Computed values

## HfTaHg5Te (P4/nmm)
r2SCAN+rVV10 results
signed spin polarisation of the current (majority +, minority −): 0.0 %
vF (rms): 5.23 10⁵ m/s
smallest unscreened plasma frequency for any polarisation direction: 1.15 eV
electron mean free path–resistivity product λρ_0: 30.8 10⁻¹⁶ Ω m²
resistivity–mean free path product along the most favorable axis: 22.4 10⁻¹⁶ Ω m²
ρ0λ along the worst transport axis: 119.9 10⁻¹⁶ Ω m²

## PbZr3 (Pm-3m)
r²SCAN results
signed spin polarisation of the current (majority +, minority −): 0.0 %
smallest unscreened plasma frequency for any polarisation direction: 4.00 eV
largest principal plasma frequency: 4.00 eV
electron mean free path–resistivity product λρ_0: 12.1 10⁻¹⁶ Ω m²
resistivity–mean free path product along the most favorable axis: 12.1 10⁻¹⁶ Ω m²
ρ0λ along the worst transport axis: 12.1 10⁻¹⁶ Ω m²

## La4PaCoRu (Cc)
r²SCAN results
signed spin polarisation of the current (majority +, minority −): 0.0 %
smallest unscreened plasma frequency for any polarisation direction: 1.59 eV
largest principal plasma frequency: 2.03 eV
electron mean free path–resistivity product λρ_0: 32.3 10⁻¹⁶ Ω m²
resistivity–mean free path product along the most favorable axis: 26.4 10⁻¹⁶ Ω m²
ρ0λ along the worst transport axis: 40.1 10⁻¹⁶ Ω m²

## AlB2-type B2Sc
r²SCAN results
signed spin polarisation of the current (majority +, minority −): 0.0 %
smallest unscreened plasma frequency for any polarisation direction: 5.32 eV
largest principal plasma frequency: 5.69 eV
electron mean free path–resistivity product λρ_0: 10.6 10⁻¹⁶ Ω m²
resistivity–mean free path product along the most favorable axis: 10.0 10⁻¹⁶ Ω m²
ρ0λ along the worst transport axis: 12.1 10⁻¹⁶ Ω m²

## Y3Sc3ReTe2 (P-62m)
GGA-PBE results
signed spin polarisation of the current (majority +, minority −): 0.0 %
plasma frequency anisotropy ωp,max/ωp,min: 1.12

## MnMo2Rh3 (P4/mmm)
r²SCAN results
signed spin polarisation of the current (majority +, minority −): 0.0 %
smallest unscreened plasma frequency for any polarisation direction: 4.12 eV
largest principal plasma frequency: 6.01 eV
electron mean free path–resistivity product λρ_0: 9.1 10⁻¹⁶ Ω m²
resistivity–mean free path product along the most favorable axis: 7.8 10⁻¹⁶ Ω m²
ρ0λ along the worst transport axis: 13.9 10⁻¹⁶ Ω m²

## Rh7Si2Y3 (R-3m)
r2SCAN+rVV10 results
signed spin polarisation of the current (majority +, minority −): 0.0 %
vF (rms): 2.27 10⁵ m/s
smallest unscreened plasma frequency for any polarisation direction: 2.23 eV
electron mean free path–resistivity product λρ_0: 19.2 10⁻¹⁶ Ω m²
resistivity–mean free path product along the most favorable axis: 13.1 10⁻¹⁶ Ω m²
ρ0λ along the worst transport axis: 24.9 10⁻¹⁶ Ω m²

## OTl2Y (P4/nmm)
r2SCAN+rVV10 results
signed spin polarisation of the current (majority +, minority −): 0.0 %
vF (rms): 10.09 10⁵ m/s
smallest unscreened plasma frequency for any polarisation direction: 1.06 eV
electron mean free path–resistivity product λρ_0: 16.7 10⁻¹⁶ Ω m²
resistivity–mean free path product along the most favorable axis: 11.4 10⁻¹⁶ Ω m²
ρ0λ along the worst transport axis: 246.5 10⁻¹⁶ Ω m²

## Mo5P2Ti (I222)
r²SCAN results
signed spin polarisation of the current (majority +, minority −): 0.0 %
smallest unscreened plasma frequency for any polarisation direction: 1.96 eV
largest principal plasma frequency: 2.70 eV
electron mean free path–resistivity product λρ_0: 21.7 10⁻¹⁶ Ω m²
resistivity–mean free path product along the most favorable axis: 17.2 10⁻¹⁶ Ω m²
ρ0λ along the worst transport axis: 31.1 10⁻¹⁶ Ω m²

## H2Si3Sr3 (Cmcm)
GGA-PBEsol results
signed spin polarisation of the current (majority +, minority −): 0.0 %
ωp,mid/ωp,min: 1.9

## BaBi2Pd2 (P4/nmm)
r²SCAN results
signed spin polarisation of the current (majority +, minority −): 0.0 %
smallest unscreened plasma frequency for any polarisation direction: 1.74 eV
largest principal plasma frequency: 4.51 eV
electron mean free path–resistivity product λρ_0: 18.7 10⁻¹⁶ Ω m²
resistivity–mean free path product along the most favorable axis: 13.7 10⁻¹⁶ Ω m²
ρ0λ along the worst transport axis: 71.7 10⁻¹⁶ Ω m²

## Ge3Lu3Y2 (Cmcm)
r²SCAN results
signed spin polarisation of the current (majority +, minority −): 0.0 %
smallest unscreened plasma frequency for any polarisation direction: 1.70 eV
largest principal plasma frequency: 2.09 eV
electron mean free path–resistivity product λρ_0: 39.7 10⁻¹⁶ Ω m²
resistivity–mean free path product along the most favorable axis: 30.5 10⁻¹⁶ Ω m²
ρ0λ along the worst transport axis: 51.6 10⁻¹⁶ Ω m²

## MoIn10S2 (P3m1)
r2SCAN+rVV10 results
signed spin polarisation of the current (majority +, minority −): 0.0 %
vF (rms): 10.47 10⁵ m/s
smallest unscreened plasma frequency for any polarisation direction: 2.59 eV
electron mean free path–resistivity product λρ_0: 12.9 10⁻¹⁶ Ω m²
resistivity–mean free path product along the most favorable axis: 9.3 10⁻¹⁶ Ω m²
ρ0λ along the worst transport axis: 55.4 10⁻¹⁶ Ω m²

## B3Sc2 (R-3m)
r²SCAN results
signed spin polarisation of the current (majority +, minority −): 0.0 %
smallest unscreened plasma frequency for any polarisation direction: 3.34 eV
largest principal plasma frequency: 4.68 eV
electron mean free path–resistivity product λρ_0: 12.3 10⁻¹⁶ Ω m²
resistivity–mean free path product along the most favorable axis: 10.0 10⁻¹⁶ Ω m²
ρ0λ along the worst transport axis: 22.2 10⁻¹⁶ Ω m²

## Rh2PtBe4 (I4/mmm)
r2SCAN+rVV10 results
signed spin polarisation of the current (majority +, minority −): 0.0 %
vF (rms): 8.92 10⁵ m/s
smallest unscreened plasma frequency for any polarisation direction: 4.11 eV
electron mean free path–resistivity product λρ_0: 11.8 10⁻¹⁶ Ω m²
resistivity–mean free path product along the most favorable axis: 9.2 10⁻¹⁶ Ω m²
ρ0λ along the worst transport axis: 27.4 10⁻¹⁶ Ω m²

## OsZr3 (Fm-3m)
GGA-PBE results
signed spin polarisation of the current (majority +, minority −): 0.0 %